Crystal & Symmetry & Case & measured & Functional & Remark & Result \\
\hline
Ru$_2$Pt & #71 & neutral Pt on the Ru site (Pt$_{\mathrm{Ru}}$), 27-atom cell, Pt-rich & - & DFT (PBE) & - & formation enthalpy -0.09 eV \\
SrCaPCl & #123 & - & - & r2SCAN meta-GGA & - & cell length a 4.345 Å; c lattice constant 5.757 Å; ρ 2.966 g cm⁻³; ⟨d$_{NN}$⟩ 2.878 Å; smallest interatomic separation 2.878 Å \\
α-quartz BeF2 & P3121 & (0001) surface, 7.0 Å film & - & r2SCAN meta-GGA & - & ionisation energy 10.20 eV \\
P & - & substitutional As (As$_{\mathrm{P}}$) in a sheet, under +0.8% of biaxial strain in its plane, 1 in 32 & - & vdW-DF-C09 & doubtful: it includes the strain energy of another functional's geometry & ΔE$_{sub}$ 0.29 eV \\
DyCoSi & Pnma & - & - & SevenNet-l3i5 (machine-learned potential) & - & ΔE$_f$ -0.75 eV atom⁻¹ \\
Pt$_2$Ni$_3$Cu & #10 & (001) facet, 18.7 Å film & - & DFT (PBEsol) & doubtful: it includes the strain energy of another functional's geometry & E$_{surf}$ 2.11 J/m^2 \\
Ge$_3$Hf$_3$N$_8$ & #5 & - & - & PET-MAD-S 1.6+D3(BJ) (machine-learned potential) & - & VRH shear modulus G 39.76 GPa; Hill Young's modulus E$_H$ 109.8 GPa; maximum zone-centre phonon frequency ω$_{max}$ of the modelled cell 866.1 1/cm; Hill-averaged Poisson ratio 0.381; aggregate compressional wave velocity V$_P$ 4.979 km s⁻¹; shear sound speed (polycrystalline) 2.180 km s⁻¹ \\
wurtzite ZnS & #186 & (10$\bar{1}$0) facet, 9.8 Å film & ZnS (phase not stated): ionisation energy = 7.6 eV & DFT (PBEsol) & - & ionisation energy 5.96 eV \\
CoNi4Si10 & Immm & neutral Si vacancy (next to 1 Co and 3 Ni), 30-atom cell & - & r2SCAN meta-GGA & - & density of states within about 0.4 eV of the Fermi energy 0.217 states/eV per atom \\
GeSb$_2$Te$_4$ & - & neutral Sb vacancy (V$_{\mathrm{Sb}}$) (site 1 of 2) in a sheet, 28-atom cell, from the pure elements & - & DFT (PBEsol) & - & formation enthalpy 0.90 eV \\
TiVC$_2$ & #166 & neutral interstitial C (C$_{\mathrm{i}}$), 28-atom cell, from the pure elements & - & PET-OMAD-S (machine-learned potential) & - & formation enthalpy 2.92 eV \\
SnSc2Te4 & R-3m & - & - & rev-vdW-DF2 & - & cell length a 4.218 Å; c lattice constant 41.70 Å \\